Computed values

Calculations on a surface Ta atom (bonded to 10 Ta, and to O and Ru of the adsorbate; 0.1 Å above the adsorbate-free surface's top heavy atom) beside reacted RuO4 (split into ORu (on Ta) and 3 × O (on Ta)) on clean Ta(110) surface (surface concentration Γ = 0.81 nm⁻²) with RPBE ΔSCF on r²SCAN+rVV10 geometries (remark: its lab check passed, but had no case like this; other products may be lower) yield a core-level Ta 4f7/2 binding energy (from the Fermi level, calibrated to one measured line) of 22.38 eV and a core-level Ta 4f7/2 binding-energy shift (relative to the substrate's own line) of 0.82 eV. Calculations on a surface Ta atom (bonded to 5 N, and to C of the adsorbate; 0.5 Å below the adsorbate-free surface's top heavy atom) beside intact adsorbed acetone on clean cubic TaN(100) in a distorted geometry (surface concentration Γ = 0.65 nm⁻²) with PBEsol ΔSCF on r²SCAN+rVV10 geometries (remark: its lab check passed, but had no case like this; the thin slab distorts; the surface is metastable, as it has a lower form; the slab is probably too thin, so it may be 0.4 eV off; its calibration, in a metal, may not carry over) yield a core-level Ta 4f7/2 binding energy (from the Fermi level, calibrated to one measured line) of 23.37 eV.